DFT results

- Ca2NiCoN2 (P4_2/mnm): r2SCAN meta-GGA magnetisation 0.13 T, spin polarisation at Fermi level 99 %
- Hg2PuO5 (C2/c): r2SCAN meta-GGA magnetisation 0.19 T
- Li2CeLuF8 (I-4): r2SCAN+U magnetisation 0.078 T
- La4IrTe3 (P2/c): r2SCAN+rVV10 magnetisation 0.039 T, spin polarisation at Fermi level -44 %
- Sc2HfCo9 (R-3m): r2SCAN meta-GGA magnetisation 0.88 T, spin polarisation at Fermi level -62 %
- TlNiO3 (Pnma): r2SCAN+U magnetisation 0.22 T, spin polarisation at Fermi level 100 %
- EuAgSeF (P4/nmm): r2SCAN meta-GGA magnetisation 1.03 T, spin polarisation at Fermi level 91 %
- Ti2W (I4/mmm): r2SCAN meta-GGA magnetisation 0.25 T, spin polarisation at Fermi level 20 %
- Rb3Sc2PuSe6 (C2/m): r2SCAN+rVV10 magnetisation 0.17 T
- Ba2RuRhSi2 (P-4m2): r2SCAN+rVV10 magnetisation 0.049 T, spin polarisation at Fermi level 45 %
- CaFe2SiP (I4mm): r2SCAN meta-GGA magnetisation 0.76 T, spin polarisation at Fermi level 53 %
- Li8PuO6 (R-3): r2SCAN+U magnetisation 0.32 T
- Ta2Ni3Si (P6_3/mmc): r2SCAN meta-GGA magnetisation 0.44 T, spin polarisation at Fermi level 5 %
- Ca6Al2NF (Fm-3m): r2SCAN meta-GGA magnetisation 0.030 T, spin polarisation at Fermi level 16 %
- (O2)ZrF5 (Cmmm): r2SCAN+rVV10 magnetisation 0.10 T
- Mo3FePtN (P2_13): r2SCAN meta-GGA magnetisation 0.40 T, spin polarisation at Fermi level -21 %
- Rb4FeSe4 (P4_2/nmc): r2SCAN+rVV10 magnetisation 0.15 T, spin polarisation at Fermi level 100 %
- Sr2NiO3F (I4mm): r2SCAN+U magnetisation 0.13 T, spin polarisation at Fermi level 100 %
- CoPt2Cu (P4/mmm): r2SCAN meta-GGA magnetisation 0.58 T, spin polarisation at Fermi level -49 %
- VP2O7 (P-1): r2SCAN+U magnetisation 0.085 T
- Li2NpSnCl8 (P-1): r2SCAN+U magnetisation 0.10 T
- Ti2CuZn3 (Fmmm): r2SCAN meta-GGA magnetisation 0.24 T, spin polarisation at Fermi level -3 %
- TiNi14Si (P4/mmm): r2SCAN meta-GGA magnetisation 0.46 T, spin polarisation at Fermi level -72 %
- Li5Ti2V5O12 (P1): r2SCAN+U magnetisation 0.11 T
- KEu(SO4)2 (P-1): r2SCAN meta-GGA magnetisation 0.42 T
- ZnGaCr4S8 (F-43m): r2SCAN meta-GGA magnetisation 0.57 T, spin polarisation at Fermi level 71 %
- Fe2CoPt4Cu (P4mm): r2SCAN meta-GGA magnetisation 1.04 T, spin polarisation at Fermi level -53 %
- Ag2NiCr3Se8 (R-3m): r2SCAN meta-GGA magnetisation 0.33 T, spin polarisation at Fermi level 52 %
- YScMg2 (Fm-3m): r2SCAN meta-GGA magnetisation 0.023 T, spin polarisation at Fermi level -1 %
- trirutile-type lithium hexafluoromolybdate(IV): r2SCAN+U magnetisation 0.23 T
- FeCo3Ge (Cmcm): r2SCAN meta-GGA magnetisation 1.54 T, spin polarisation at Fermi level -37 %
- RbNaAlF6 (P312): r2SCAN meta-GGA magnetisation 0.075 T, spin polarisation at Fermi level -100 %